doubly H-occupied O vacancy in amorphous indium gallium zinc oxide (In:Ga:Zn = 2:1:1) by HSE (remark: a learned potential made the glass; not checked against measurements; a larger cell would probably lower r2SCAN's barrier at some sites) -> standard deviation across sites of the lowest single-step barrier for H2 formation from two metal-bound H atoms in charge state 0 0.24 eV
Ru_6 on hydroxylated α-Al2O3(0001) (15.3 bridging OH nm⁻²), most stable three-dimensional or standing geometry by r²SCAN+rVV10 -> min. d(Ru–Ru), intracluster 2.23 Å, closest contact with a surface O atom 2.19 Å, sum of the Bader charges of the cluster atoms 0.00 e, net Hirshfeld spin moment of the cluster 3.8 μB, cluster–support adhesion energy, E_adh (gas-phase cluster fixed in the adsorbed geometry as reference, positive for binding) 3.19 eV
wurtzite AlN containing 8.33 at.% gadolinium relative to total cations, film orientation (0001), biaxial strain -2%, one Al44Gd4N48 SQS, switching path: uniform, via layered hexagonal by r²SCAN (remark: the same calculation in r2SCAN+rVV10 missed its lab check; real films switch at far lower fields) -> intrinsic coercive field from the maximum slope of the switching path, forward 46.7 MV/cm, intrinsic coercive field from the maximum slope of the switching path, backward 46.4 MV/cm
Rh (Fm-3m), free-standing 1.76 nm thick (111) film, 8 atomic layers, with 8 O atoms/nm² adsorbed in an ordered layer on the top face, 300 K, current along [10-1] by r²SCAN (remark: not checked against measurements; magnetic here, unlike the bulk, perhaps spuriously; functionals differ widely on its moments; for the clean film: the relaxation wasn't fully converged; for the clean film: its moments are unsure) -> ballistic conductance normalised by that of the bare film for the same transport direction 0.835
polar orthorhombic (Pca21) Hf0.5Zr0.5O2 with Ca on 3.12% of the cation sites and compensating vacancies on 1.56% of the O sites, (111) layer strained biaxially by -2%, random alloy modelled by a single Zr16Hf15CaO63 SQS, no domain walls, long axis as 1 and polarization direction as 3, fluorite taken as the nonpolar reference by r²SCAN+rVV10 (remark: not checked against measurements) -> elastic tensor component C44 90 GPa, elastic tensor component C55 92 GPa, elastic tensor component C66 127 GPa
reaction Al(iPr-amd)(CH3)* → Al(iPr-amd)* + CH3* on Cu(111), iPr-amd: N,N'-diisopropylacetamidinate by optB88-vdW//rev-vdW-DF2 (remark: the same calculation in rev-vdW-DF2 missed its lab check) -> forward activation barrier from the adsorbed reactant 0.75 eV
vacant O site with 2 fluorine atoms introduced, located close to where amorphous Al2O3 meets the (001) face of bixbyite In2O3, distance from interface 1 into the amorphous Al2O3: 1.2 Å by r²SCAN (remark: one site in one model; shallow levels aren't counted) -> stable charge state across the band gap of bixbyite In2O3 0.00 e
bulk self-diffusion of ruthenium by RPBE (remark: the same calculation in r2SCAN missed its lab check) -> migration barrier of the Ru vacancy 2.19 eV, migration barrier of the Ru self-interstitial 0.00 eV
amorphous InGaZnO4 (a-InGaZnO4), In atom (bonded to 4 O and 1 H; to 5 O without the defect; 1.83 Å from the defect) at an O vacancy holding one H (charge +1; as H on metal; the missing O was bonded to 3 In and 1 Zn; nearest metals Zn at 1.9 Å, In at 2.0 Å, In at 2.4 Å, In at 2.4 Å and Ga at 3.5 Å) by LAK on r²SCAN geometries (remark: such values missed their lab check, which had only other elements; a learned potential made the glass) -> ¹¹⁵In nuclear quadrupole coupling constant (C_Q) 87 MHz
BN (F-43m), B monovacancy, charge 0, spin 3/2, about Td symmetry, nucleus: B with 4 N at 1.52 to 1.58 Å, 1.52 Å from the atom with the most spin, mean of 12 alike by HSE (remark: in a test radical the isotropic part was over 25% off the all-electron value) -> boron-11 hyperfine tensor eigenvalue closest to zero -3.70 MHz, principal ¹¹B hyperfine coupling constant with the second-largest absolute value -6.40 MHz, largest-magnitude principal value of the ¹¹B hyperfine tensor -7.01 MHz, core-polarization contribution to the ¹¹B isotropic hyperfine coupling constant 0.54 MHz
Ag (Fm-3m), free-standing 3.05 nm thick (110) film, 21 atomic layers by r²SCAN (remark: not checked against measurements) -> per-atom excess energy E_exc vs. bulk (0 K) 0.075 eV per atom, surface excess energy based on nominal area at 0 K 1.06 J/m²
amorphous SiO2 with 4.1 OH per nm², reaction O-H* + HfCpCl3 → O-HfCl3* + CpH (HfCpCl3 = trichloro(cyclopentadienyl)hafnium), 1.45 nm² cell by optB88-vdW//r²SCAN+rVV10 (remark: not checked against measurements; includes a surface proton's move; one patch of a glass that a learned potential made; the reference surface relaxed to a lower form; the slab has a lower form) -> E(adsorbed products) − E(separated reactants) -1.39 eV, ΔE_rxn (separated reactants → separated products) -0.58 eV, energy cost of desorbing the volatile by-product 0.82 eV
5-fold site of α-AlF3(01-12), ligand transfer F* + AlCl3 → Cl* + AlFCl2, which hands Cl to a top Al atom (originally bonded to 5 F), 1.92 nm² supercell by rev-vdW-DF2//r²SCAN+rVV10 (remark: not checked against measurements) -> E_ads before reaction (negative = bound) -2.38 eV
gas-phase reaction W(CO)5(OH2) → W(CO)4(OH2) + CO by a collision-limit estimate on PBE0-D3(BJ) (remark: not checked against measurements) -> log10 of the upper limit to the high-pressure-limit rate constant (s⁻¹) at 200 °C -1.3, log10 of the upper limit to the high-pressure-limit rate constant (s⁻¹) at 300 °C 2.0, log10 of the upper limit to the high-pressure-limit rate constant (s⁻¹) at 400 °C 4.3
the reaction Hf(NH)I4* → Hf(NH)I3* + I* on Hf/N-terminated HfN(100) by harmonic transition-state theory on rev-vdW-DF2 (remark: this method missed its lab check on barriers; the program warned about an electronic state) -> log10 kf(200 °C) in s⁻¹ 9.0, log10 kf(300 °C) in s⁻¹ 9.6, log10 kf(400 °C) in s⁻¹ 10.0, base-10 logarithm of the per-site reverse rate constant in s⁻¹ at 300 °C and unit coverages 1.3
amorphous indium gallium zinc oxide with an atomic ratio of In:Ga:Zn = 5:1:6, In atom (bonded to 7 O; 3.93 Å from the defect) at an O vacancy (charge +2; the missing O was bonded to 1 In and 3 Zn; nearest metals Zn at 2.0 Å, In at 2.3 Å, Zn at 2.4 Å, Zn at 2.5 Å and In at 3.6 Å) by HSE06 on r²SCAN geometries (remark: such values missed their lab check, which had only other elements; a learned potential made the glass) -> ¹¹⁵In nuclear quadrupole coupling constant (C_Q) 223 MHz
reaction Ru(CH3C(O)CC(CH3)O)(acac)(CO)2* → Ru(acac)(CO)2* + CH3C(O)CC(CH3)O* on Al-terminated RuAl(100), acac: acetylacetonate by RPBE//rev-vdW-DF2 (remark: this method puts whole depositions too far uphill; a bond is so stretched that an adsorbate may be little more than its pieces) -> reaction energy for separately adsorbed reactants and products -1.41 eV
diamond (C), S at a substitutional site by r²SCAN -> nearest-neighbour distance dNN of S (neighbour: C), charge +2 1.69 Å, distance of the S atom from the lattice site, charge +2 0.00 Å, nearest-neighbour distance dNN of S (neighbour: C), charge +1 1.70 Å, distance of the S atom from the lattice site, charge +1 0.09 Å, nearest-neighbour distance dNN of S (neighbour: C), charge 0 1.70 Å, distance of the S atom from the lattice site, charge 0 0.20 Å
polar orthorhombic (Pca21) ZrO2 with Cd on 9.38% of the cation sites and compensating vacancies on 4.69% of the O sites, no applied stress, random alloy modelled by one Zr29Cd3O61 SQS, single-domain, axis convention: 1 the longest axis, 3 parallel to P on the fluorite-referenced branch by r²SCAN+rVV10 (remark: not checked against measurements; the polar phase is strongly distorted) -> piezoelectric stress coefficient e33 0.81 C/m², piezoelectric stress coefficient e31 1.74 C/m², piezoelectric stress coefficient e32 -0.90 C/m², piezoelectric stress coefficient e15 0.46 C/m², piezoelectric stress coefficient e24 0.76 C/m²
hydroxylated (-111) surface of monoclinic HfO2 with 2.3 terminal and 2.3 bridging OH groups per nm², surface Hf atom (bonded to 6 O, and to F of the adsorbate; 1.6 Å below the adsorbate-free surface's top heavy atom) beside reacted CF2 (split into CHF (with H from the slab, on O) and F (on Hf)), adsorption density 0.76 nm⁻² by r²SCAN ΔSCF on r²SCAN+rVV10 geometries (remark: its lab check passed, but had no case like this; its calibration, in a metal, may not carry over; other products may be lower; less sure for a transition metal in a compound) -> EB(Hf 4f7/2) (adsorbate-free surface E_vac = 0, calibrated to one experimental line) 21.54 eV
H-transfer step from adsorbed NiHCl to the Ni(111) surface, NiHCl* → NiCl* + H* by rev-vdW-DF2 -> TS Ni···H distance (bond cleavage) 2.29 Å, absolute value of the transition-state imaginary frequency, frozen slab 507 cm⁻¹, total net Bader charge of the adsorbed species in the TS geometry -0.38 e, ZPVE correction to the forward barrier height -0.06 eV
amorphous indium gallium zinc oxide with an atomic ratio of In:Ga:Zn = 1:2:1, O atom (neighbours Ga at 1.89 Å (which has 4 O), In at 2.20 Å (5 O), In at 2.24 Å (5 O); 2.34 Å from the defect) at an O vacancy (charge +1; the missing O was bonded to 3 In; nearest metals In at 2.0 Å, In at 2.2 Å, In at 2.8 Å, Ga at 3.3 Å and Ga at 3.9 Å) by LAK on r²SCAN geometries (remark: a learned potential made the glass; this form is never the stable one in HSE06) -> site-projected s spin magnetisation (PAW sphere) 0.008 electrons, p-orbital spin population in the atom's PAW sphere 0.057 electrons
adsorbed SiH3SiHSiH3 on Si-terminated CoSi2(111) by rev-vdW-DF2 (remark: a bond is so stretched that an adsorbate may be little more than its pieces; some starts fell apart, so it may be short-lived) -> total net Bader charge summed over the adsorbate atoms -0.16 e, adsorbate-induced work function change, one adsorbate per 1.12 nm² -0.30 eV, harmonic ν_max of the adsorbate 2160 cm⁻¹
decomposition of adsorbed C2H6 to adsorbed C2H5 and adsorbed H on the nitrogen-terminated (10-11) face of ε-TaN by rev-vdW-DF2 (remark: not checked against measurements) -> reaction energy for separately adsorbed reactants and products -0.99 eV
bare W(110), reaction [C4H12NSi]* + Zr(NMe2)4 → NMe2* + [C4H12NSi]Zr(NMe2)3* (Zr(NMe2)4 = tetrakis(dimethylamido)zirconium) at a full inhibitor layer of bis(dimethylamino)dimethylsilane (bound by SiMe2(NMe2)2 → SiC4H12N* + C2H6N*; 1.3 per nm²), 1.48 nm² cell, gas at 10 Pa by transition-state theory on rev-vdW-DF2//r²SCAN+rVV10 (remark: not checked against measurements; from a constrained structure, not a true saddle; the final products' energy is unknown; with estimated vibrations) -> common logarithm of the net per-site reaction rate in s⁻¹ at 150 °C, competition from other reactions ignored -35.0, common logarithm of the net per-site reaction rate in s⁻¹ at 250 °C, competition from other reactions ignored -29.7, common logarithm of the net per-site reaction rate in s⁻¹ at 350 °C, competition from other reactions ignored -26.0
Ir (Fm-3m), interstitial B atom, P_B2H6 = P_H2 = 1 bar, solid solution only, compounds not considered by r²SCAN+rVV10 on rescaled r²SCAN geometries (remark: the same calculation in r2SCAN missed its lab check on heats of solution) -> log₁₀ ceq (dissolved B atoms per host atom, T = 100 °C) -6.4
beta-Si3N4 (P63/m), C-for-N substitution complexed with a Ge-for-Si substitution, charge 0, spin 1/2, on the N site with 3 Si at a mean 1.73 Å, about Cs symmetry, nucleus: Si with 3 N at 1.73 Å and 1 C at 1.80 Å, 1.8 Å from the atom with the most spin, mean of 2 alike by DD-PBE0 on HSE06 geometries (remark: the isotropic part lacks core polarization) -> ²⁹Si isotropic hf coupling (Axx + Ayy + Azz)/3 37.5 MHz, b(²⁹Si) (A∥ = a + 2b) -1.27 MHz
amorphous indium gallium zinc oxide with an atomic ratio of In:Ga:Zn = 2:1:2, Ga atom (bonded to 4 O at 1.81 to 1.89 Å), no defects, quench #1 by r²SCAN with semicore states (remark: such values missed their lab check; a learned potential made the glass) -> quadrupole interaction constant C_Q of the ⁷¹Ga nucleus 13.5 MHz
Sr-Hf co-doped wurtzite GaN with 12.5% Sr and 12.5% Hf on the cation sites, zero stress, one Ga36Sr6Hf6N48 special quasirandom structure (SQS) by r²SCAN (remark: the same calculation in r2SCAN+rVV10 missed its lab check) -> ion-clamped dielectric constant perpendicular to c 5.88, εzz^∞ (z ∥ c) 6.00
mono-H-terminated Si(111), one H per top-layer Si, etch step (*Si)SiCl3 + HCl(g) → *SiH + SiCl4(g) (HCl breaking the last Si-Si back bond; once the site has reacted with 2 HCl), 1.15 nm² supercell by ωB97M-V//r²SCAN+rVV10 with a CCSD(T) cluster correction (remark: not checked against measurements; other bonds change too; the product probably lies well above its usual form) -> ΔE_rxn (separated reactants → separated products) -0.39 eV
Mo(321) with adsorbed BHI2 by RPBE//rev-vdW-DF2 (remark: the same calculation in rev-vdW-DF2 missed its lab check on binding energies; some starts fell apart, so it may be short-lived) -> harmonic free energy of adsorption at 10 Pa and 200 °C 0.76 eV, harmonic free energy of adsorption at 10 Pa and 300 °C 1.02 eV, harmonic free energy of adsorption at 10 Pa and 400 °C 1.27 eV
dissociation of GaFI2 into GaFI and I in the gas phase by CCSD(T)//ωB97X-D3(BJ) (remark: not checked against measurements) -> BDE(0 K) 2.83 eV